With GGA-PBEsol, we obtain for Y3Ge6N11 (P4bm, no. 100) (+0.5% biaxial strain in the (001) plane) a calculated Eg of 2.68 eV.